Simulation summary

When the etch step (*Ge)(*Si)SiCl2 + Cl2(g) → (*Si)SiCl3 + *GeCl (Cl2 breaking the Si-Ge back bond; once the site has reacted with 1 Cl2; Ge in place of one of the site's Si neighbours) on Si(100)-(2×1), with one Cl on each dimer atom (1.18 nm² cell) is calculated with transition-state theory on ωB97M-V//r2SCAN+rVV10 (remark: r2SCAN+rVV10 missed its lab check on barriers; a lower path may exist; includes the strain of a crowded layer), the log10 of the rate per empty site in s⁻¹ for gas-phase reactant at 1 Torr crossing the barrier at 25 °C is -5.0, the log10 of the rate per empty site in s⁻¹ for gas-phase reactant at 1 Torr crossing the barrier at 250 °C is -1.8, the log10 of the rate per empty site in s⁻¹ for gas-phase reactant at 1 Torr crossing the barrier at 600 °C is 0.0, the base-10 logarithm of the forward rate constant in s⁻¹ at 25 °C, with the adsorbed state as the initial state is 1.1 and the base-10 logarithm of the forward rate constant in s⁻¹ at 250 °C, with the adsorbed state as the initial state is 5.6.